Calculated properties

NO4Sr4Th [I4/mmm] by r²SCAN+rVV10 -> shear modulus 66 GPa, Young's modulus 166 GPa
Bi3SY4 [R-3m] by r²SCAN+rVV10 -> shear modulus 41 GPa, Young's modulus 102 GPa
hafnium monosilicide [I41/amd] by DFT (r2SCAN) -> shear modulus 100 GPa, Young's modulus 248 GPa
Zr2Te7 [P-31m] by r²SCAN+rVV10 -> shear modulus 18 GPa, Young's modulus 45 GPa
In2NaPb2Pd [Cmcm] by DFT (r2SCAN) -> shear modulus 17 GPa, Young's modulus 45 GPa
Cd2NiTi5 [P4mm] by DFT (r2SCAN) -> shear modulus 47 GPa, Young's modulus 124 GPa
CaAl2Si2-type As2BaCd2 by r²SCAN+rVV10 -> shear modulus 30 GPa, Young's modulus 77 GPa
CdGeNa2O4 [I-42m] by DFT (r2SCAN) -> shear modulus 24.5 GPa, Young's modulus 66.7 GPa
Mg4Ta3Mo6Ga2C6 [C2/m] by DFT (r2SCAN) -> shear modulus 61 GPa, Young's modulus 161 GPa
ClISn [Pca21] by r²SCAN+rVV10 -> shear modulus 9 GPa, Young's modulus 22 GPa
LiO6Pr2Ta [P21/c] by DFT (r2SCAN) -> shear modulus 59 GPa, Young's modulus 151 GPa
HfPt7 [Fm-3m] by DFT (r2SCAN) -> shear modulus 74 GPa, Young's modulus 203 GPa
K2Sc6Te9 [P-62m] by DFT (PBEsol) -> shear modulus 18 GPa, Young's modulus 46 GPa
Ca4HfO4 [P4/nmm] by DFT (r2SCAN) -> shear modulus 75 GPa, Young's modulus 184 GPa
Mo2NiO7 [P-1] by r²SCAN+U+rVV10 -> shear modulus 44 GPa, Young's modulus 105 GPa
NiZn2 [Cmcm] by DFT (r2SCAN) -> shear modulus 58 GPa, Young's modulus 154 GPa